First-principles data

| formula | case | functional | remark | electronic energy of the transition state relative to the separated reactants (Si-F forms, Si-O breaks and 2 H transfers) [kJ/mol] |
|---|---|---|---|---|
| Si–O scission (cluster: Si(CH3)2(OH)-OSiH3, model for: low-k SiCOH, etchant: aq. HF with H3O⁺) | 3 additional explicit water molecules, 1 M preassociated etchant, direct pathway without adduct formation | ωB97M-V/SMD//B3LYP-D4 | this method missed its lab check | 29.5 |